{"formula": "interstitial C near the interface of nitrided SiO2 on the polar faces of 4H-SiC", "case": "0.6 Å into the amorphous SiO2 from interface 2, the C face, (000-1), of 4H-SiC against nitrided SiO2, bonded to 1 C + 1 O at charge +2, bonded to 1 C + 1 O + 1 Si at charge -2", "xc": "HSE06 hybrid DFT", "remark": "one site in one model; this method missed its lab check", "isotropic hyperfine coupling constant A_iso of the 17O nucleus with the most spin density, charge state +1 [MHz]": -29.0}
{"formula": "added Ru atom in a-ZrSiO4", "case": "+2 charge state, Fermi level at the middle of the gap, averaged over supercells using the most stable site in each", "xc": "DD-PBE0 on r2SCAN geometries", "remark": "not checked against measurements; a learned potential made the glass", "solution energy relative to a free Ru atom [eV]": -3.61}
{"formula": "amorphous SiO2 with 4.1 OH per nm²", "case": "reaction O-H* + O-VOCl2* → (O)2VOCl* + HCl (later ligand exchange; following O-H* + VOCl3 → O-VOCl2* + HCl; the grafted V is bonded to one O of the surface), 1.45 nm² cell", "xc": "rev-vdW-DF2//r2SCAN+rVV10", "remark": "not checked against measurements; one patch of a glass that a learned potential made", "ΔE_rxn (separated products) [eV]": 0.63, "reaction energy to the adsorbed products, before desorption [eV]": 0.39, "product desorption energy [eV]": 0.24}
{"formula": "IrF6/SiH4 thermal ALD process for Ir on Ir(100)", "case": "doses: 10 Pa for 2 s then 100 Pa for 10 s, with 5 s purges", "xc": "a mean-field microkinetic model on rev-vdW-DF2 (worse than guessing on published processes)", "remark": "this model missed its lab check; some by-products' volatility is assumed; by-products leave only because the model's crowding weakens their binding; self-limited growth", "net growth per cycle (GPC) of Ir at 300 °C [atoms/nm²]": 0.34, "net growth per cycle (GPC) of Ir at 400 °C [atoms/nm²]": 1.8}
{"formula": "amorphous phase of In-Ga-Zn-O with 1:4:1 cation stoichiometry", "case": "O atom (bonded to 1 In and 2 Ga; 3.85 Å from the defect) at an O vacancy (charge +2; the missing O was bonded to 2 Ga and 1 Zn; nearest metals Ga at 1.9 Å, Zn at 2.1 Å, Ga at 2.6 Å, Ga at 3.4 Å and Ga at 3.4 Å)", "xc": "LAK on r2SCAN geometries", "remark": "such values missed their lab check; a learned potential made the glass; includes a lasting rearrangement of the glass", "NQCC C_Q for ¹⁷O [MHz]": 4.47}
{"formula": "a shorted capacitor of wurtzite Al0.67Sc0.33N (0001) between Ti-ended TiN(111) electrodes", "case": "8 cation planes thick, ordered alloy with zigzag chains of the rarer cation, rock-salt TiN strained to fit the film, single domain, with Si in place of all the outermost cations at its top interface, polarized away from the top interface", "xc": "LDA on r2SCAN+rVV10 geometries", "remark": "not checked against measurements; the electrode is strained by up to 5.6%; an interface reacted; carriers spilled into the film in r2SCAN+rVV10, so barriers and fields reflect a pinned band edge, not the interface", "out-of-plane E-field in the film (negative if depolarizing) [MV/cm]": 11.8}
{"formula": "amorphous In-Ga-Zn oxide (In:Ga:Zn = 5:1:6)", "case": "O atom (of a hydroxyl; neighbours Zn at 1.94 Å (which has 4 O), In at 2.13 Å (3 O); H at 0.979 Å; 0.98 Å from the defect) at interstitial H (charge -1; as a hydroxyl; nearest metals Zn at 2.6 Å, In at 2.7 Å, Ga at 2.8 Å, Zn at 2.8 Å and In at 2.8 Å)", "xc": "r2SCAN meta-GGA", "remark": "not checked against measurements; a learned potential made the glass; it may ionize in a larger cell; metals trap two of the electrons, and in HSE06 such forms are almost never as stable as charge +1; without the cell's charged background, about 0.2 eV higher per unit of positive charge; with the core hole its sign may differ", "initial-state O 1s core-level binding energy shift relative to the O average in the defect-free film [eV]": -0.07, "O 1s binding energy shift in the initial-state approximation, relative to the same atom without the defect [eV]": -0.34}
{"formula": "wurtzite AlN", "sg": "P63mc", "case": "Ge on Al's site next to interstitial N, charge 0, Cs symmetry, atom: the defect's N, with 1 N, 1 Ge and 3 Al as neighbours", "xc": "r2SCAN meta-GGA", "Einstein wavenumber ν̃_E in the stiffest direction with the remaining atoms held fixed [cm^-1]": 972, "Einstein wavenumber along the intermediate principal axis (all other atoms fixed) [cm^-1]": 687, "Einstein-oscillator wavenumber ν̃_E for one atom vibrating along its axis of smallest force constant in an otherwise rigid lattice [cm^-1]": 310}
{"formula": "bare TiN(100)", "case": "S atom (in SH; bonded to H, and to 2 Ti of the surface) of the adsorbed product of the step H2S → SH* + H* (H2S dissociates at a bond to H), coverage 0.86 per nm²", "xc": "RPBE ΔSCF on r2SCAN+rVV10 geometries", "remark": "not checked against measurements; the product may have lower forms", "shift in S 2p3/2 core ionisation energy (binding energy plus adsorbate-free surface work function) relative to sulfur attached to 2 H in H2S gas [eV]": -5.76}
{"formula": "Cu2O", "sg": "Pn-3m", "case": "Cl on O's site next to interstitial H, charge 0, C1 symmetry, local vibrational mode: the 3rd highest of 3", "xc": "PBEsol at r2SCAN's lattice", "remark": "the structure may be metastable in r2SCAN; may depend on the cell's size and k-points", "ν_harm [cm^-1]": 979}
{"formula": "the gas-phase dissociative ionization e⁻ + NiCl2(NHMe2) → NiCl(NHMe2)⁺ + Cl + 2 e⁻", "xc": "CCSD(T)//ωB97X-D3(BJ)", "remark": "not checked against measurements", "thermodynamic energy threshold E_thr at 0 K [eV]": 10.99}
{"formula": "amorphous indium-zinc oxide (5:1 In:Zn)", "case": "In atom (with a share of the trapped electrons; neighbours O at 2.13, 2.15, 2.34 and 2.54 Å; nearest metal In at 2.93 Å; 1.7 Å from the defect) at an O vacancy holding one H (charge -1; as H on metal; the missing O was bonded to 3 In; nearest metals In at 1.7 Å, In at 1.9 Å, In at 2.3 Å, Zn at 3.0 Å and In at 3.8 Å)", "xc": "LAK ΔSCF on r2SCAN geometries", "remark": "not checked against measurements; a learned potential made the glass; it may ionize in a larger cell; metals trap two of the electrons, and in HSE06 such forms are almost never as stable as charge +1; without the cell's charged background, about 0.2 eV higher per unit of positive charge", "In 3d XPS binding energy shift vs. the mean over In atoms in the defect-free film [eV]": -0.54}
{"formula": "monoclinic zirconium(IV) oxide", "case": "nearest-neighbor Al_{Zr}–Cl_{O} pair, charge +1, spin 1/2, on the O site with 3 Zr at a mean 2.09 Å, about C1 symmetry, nucleus: O with 4 Zr at 2.14 to 2.41 Å, 2.51 Å from the atom with the most spin", "xc": "HSE06 hybrid DFT", "remark": "this charge is never the stable one", "principal component of A(¹⁷O) with the smallest absolute value [MHz]": -1.78, "¹⁷O A-tensor eigenvalue of intermediate magnitude [MHz]": -1.84, "largest-magnitude principal value of the ¹⁷O hyperfine tensor [MHz]": -16.5, "core-polarization contribution to the ¹⁷O isotropic hyperfine coupling constant [MHz]": 3.77}
{"formula": "amorphous indium-gallium oxide (2:1 In:Ga)", "case": "O atom (bonded to 1 In and 3 Ga; 3.78 Å from the defect) at interstitial H (charge -1; as H on metal; nearest metals In at 1.8 Å, In at 1.8 Å, Ga at 3.0 Å, Ga at 3.1 Å and In at 3.3 Å)", "xc": "r2SCAN meta-GGA", "remark": "not checked against measurements; a learned potential made the glass; usually not the lowest form at this charge; without the cell's charged background, about 0.2 eV higher per unit of positive charge; with the core hole its sign may differ", "initial-state O 1s core-level binding energy shift relative to the O average in the defect-free film [eV]": 1.26, "O 1s binding energy shift in the initial-state approximation, relative to the same atom without the defect [eV]": 0.07}
{"formula": "4H-carborundum", "case": "nearest-neighbor Cl_{C}–Si_{C} pair, 4H, q = +2, Cs symmetry", "xc": "PBEsol at r2SCAN's lattice", "average distance between the defect Si atom and 4 neighboring Si atoms [Å]": 2.148}
{"formula": "O dangling bond (backed by three Hf) with F in place of the O near the interface of amorphous HfO2 on monolayer WS2", "case": "at a depth of 1.5 Å in amorphous HfO2 from interface 2", "xc": "HSE06+D3(BJ)", "remark": "one site in one model; not checked against measurements", "passivation reaction energy (negative if exothermic) exchanging atoms with F2 molecules and O2 molecules (Fermi level at mid-gap of monolayer WS2) [eV]": -2.49}
{"formula": "interstitial Si near the interface of HfO2/SiO2 on Si(001)", "case": "2.6 Å into the amorphous SiO2 from interface 1, the upper (001) face of Si against SiO2, bonded to 2 O at charge +2, bonded to 1 O + 2 Si at charge -2", "xc": "r2SCAN meta-GGA", "remark": "one site in one model; includes a wider rearrangement of the stack; the defect moves or rebonds away from this site; the same calculation in HSE06 missed its lab check", "U_eff = E(q+1) + E(q−1) − 2E(q) at q = 0 [eV]": 1.74}
{"formula": "hydroxylated bixbyite Y2O3(111), with 3.1 bridging OH per nm²", "case": "band of the symmetric Si-C stretch of CH3 bonded to Si (one mode per cell) at the reacting site after the step O-H* + SiMe3(NMe2) → O-SiMe3* + HNMe2, 1.9 nm² cell", "xc": "r2SCAN+rVV10", "remark": "not checked against measurements; the product may have lower forms", "IR intensity per cell with the field normal to the surface [km/mol]": 0.2}
{"formula": "clean anatase TiO2(101) surface", "case": "surface Ti atom (bonded to 5 O, and to O of the adsorbate; 0.8 Å below the adsorbate-free surface's top heavy atom) beside intact adsorbed CoCp(CO)2, coverage 0.86 × 10¹⁴ cm⁻²", "xc": "r2SCAN ΔSCF on r2SCAN+rVV10 geometries", "remark": "its lab check passed, but had no case like this; less sure, as electrons probably drifted into a level that the hole pulls down; less sure for a transition metal in a compound", "Ti 2p3/2 core-level shift with respect to the substrate line [eV]": -0.22, "Ti 2p3/2 XPS shift due to final-state effects, measured from the substrate's own peak [eV]": 0.05}
{"formula": "H-terminated Ge(111) (one H per surface Ge atom)", "case": "etch step (*Ge)GeBr3 → *GeBr + GeBr2(g) (GeBr2 leaving), 1.25 nm² surface cell", "xc": "RPBE//r2SCAN+rVV10", "remark": "r2SCAN+rVV10 missed its lab check on barriers", "forward barrier height ΔE‡ [eV]": 0.82, "overall activation barrier including desorption (largest uphill energy difference from any state to a later one) [eV]": 0.82}
{"formula": "amorphous phase of In-Ga-Zn-O with 1:2:1 cation stoichiometry", "case": "Ga atom (bonded to 5 O; 3.37 Å from the defect) at an O vacancy (charge +2; the missing O was bonded to 2 Ga and 2 Zn; nearest metals Ga at 2.1 Å, Zn at 2.2 Å, Zn at 2.5 Å, Ga at 2.6 Å and Ga at 3.4 Å)", "xc": "HSE06 on r2SCAN geometries", "remark": "such values missed their lab check; a learned potential made the glass", "nuclear quadrupole coupling constant C_Q of ⁷¹Ga [MHz]": 21.4}
{"formula": "gaseous iPrOH", "case": "name: isopropanol", "xc": "G0W0@ωB97X-D3(BJ)//ωB97X-D3(BJ)", "vertical ionization energy from occupied level 1 (counted from the HOMO, degenerate levels as one) [eV]": 10.7, "vertical ionization energy from occupied level 2 (counted from the HOMO, degenerate levels as one) [eV]": 12.0, "vertical ionization energy from occupied level 3 (counted from the HOMO, degenerate levels as one) [eV]": 13.1, "vertical ionization energy from occupied level 4 (counted from the HOMO, degenerate levels as one) [eV]": 13.4, "vertical ionization energy from occupied level 5 (counted from the HOMO, degenerate levels as one) [eV]": 13.8, "vertical ionization energy from occupied level 6 (counted from the HOMO, degenerate levels as one) [eV]": 14.1}
{"formula": "gas-phase dissociative electron attachment e⁻ + InH(NMe2)2 → InH(NMe2) + NMe2⁻", "xc": "CCSD(T)//ωB97X-D3(BJ)", "remark": "not checked against measurements", "thermodynamic energy threshold E_thr at 0 K [eV]": 2.08}
{"formula": "diffusion of the pair of substitutional Cl and a vacancy on Si sites along the (114)[1-10] symmetric tilt grain boundary in C11b MoSi2", "xc": "RPBE", "remark": "not checked against measurements", "defect segregation energy, E_seg, from the MoSi2 bulk to the boundary (negative for attraction) [eV]": -3.02}
{"formula": "cubic beryllium telluride (BeTe)", "sg": "F-43m, no. 216", "case": "(111) slab, 19.6 Å slab with stepped termination, surface cell a = 8.01 Å, b = 8.01 Å, γ = 60°, one of its two surfaces, Te site at depth 0.83 Å from the outermost atom", "xc": "r2SCAN meta-GGA", "remark": "may depend on the slab's thickness", "QTAIM atomic charge [e]": -1.50, "shortest tellurium-beryllium distance [Å]": 2.394}
{"formula": "Ta4N5", "sg": "I4/m", "case": "dissolved Be, rich limits set by the pure elements or spontaneous vacancies, ignoring other compounds", "xc": "RPBE on r2SCAN geometries", "remark": "not checked against measurements; this route is in doubt", "activation energy for interstitial diffusion at equilibrium under Ta-rich conditions, referenced to the most stable site [eV]": 4.40, "activation energy for interstitial diffusion at equilibrium under N-rich conditions, referenced to the most stable site [eV]": 5.97}
{"formula": "h-boron nitride", "sg": "P6_3/mmc, no. 194", "case": "nearest-neighbor C_{B}–N_{B} pair, at the measured lattice, charge 0, spin 1/2, about C1 symmetry, nucleus: N with 2 N at 1.40 to 1.41 Å, part of the defect and with the most spin", "xc": "PBEsol on HSE06 geometries", "isotropic ¹⁴N hfcc [MHz]": 24.2, "axial part b of the ¹⁴N hyperfine interaction (A∥ = a_iso + 2b) [MHz]": 34.0, "e²Qq/h (¹⁴N) [MHz]": 4.31, "N↑ − N↓ in the atom's Voronoi cell [electrons]": 0.567}
{"formula": "cubic hafnium(III) nitride (HfN)", "sg": "Fm-3m, no. 225", "case": "vacancy-assisted Fe migration, substitutional on the N site, paired with V_N", "xc": "RPBE on r2SCAN geometries", "remark": "the same calculation in r2SCAN missed its lab check", "activation energy for diffusion with a frozen-in vacancy concentration [eV]": 2.38}
{"formula": "clean (111)-oriented rhodium surface", "case": "recoil ejection of Rh from the surface, out-of-plane outward kick to the highest-lying Rh, surface bonds 9 Rh-Rh, 0.75 nm² cell, T 0 K", "xc": "r2SCAN molecular dynamics", "remark": "not checked against measurements", "outward E_kin of Rh after escape (estimate for 7.48 eV recoil) [eV]": 0.32, "outward E_kin of Rh after escape (estimate for 9.935 eV recoil) [eV]": 2.81}
{"formula": "Aurivillius-phase strontium bismuth tantalum oxide", "sg": "Cmc2_1, no. 36", "case": "Ag_{Bi}, best-case growth conditions for incorporation, μ_Ag = 0 eV and μ_Bi = -1.73 eV with the elemental standard states as zero", "xc": "r2SCAN with HSE06 band edges", "remark": "not checked against measurements", "defect formation energy ΔHD,q (q = +4, EF = EV) [eV]": -0.24, "defect formation energy ΔHD,q (q = +3, EF = EV) [eV]": -0.35, "defect formation energy ΔHD,q (q = +2, EF = EV) [eV]": 0.49, "defect formation energy ΔHD,q (q = +1, EF = EV) [eV]": 2.17, "defect formation energy ΔHD,q (q = 0, EF = EV) [eV]": 2.25, "defect formation energy ΔHD,q (q = -1, EF = EV) [eV]": 3.99}
{"formula": "CH3CH2I(ads) → CH2CH2I(ads) + H(ads) on Mo(110) at a Br precoverage of 5.3 nm⁻²", "case": "surface cell area 1.12 nm²", "xc": "r2SCAN+rVV10//rev-vdW-DF2", "remark": "the same calculation in rev-vdW-DF2 missed its lab check on clean surfaces' barriers; the layer rearranges into a higher form than its reference, and a lower one may exist; the saddle is mainly another motion than the bond's breaking; further bonds break past the saddle", "energy barrier for the surface reaction from the adsorbed initial state [eV]": 0.46}
{"formula": "H_i defect in amorphous In-Sn-Zn oxide, cation ratio In:Sn:Zn = 4:1:1", "case": "18 sampled electron trap sites, EF at the CBM", "xc": "HISS", "remark": "a learned potential made the glass; not checked against measurements", "fraction of sites where charge state +1 has the lowest formation energy [%]": 100}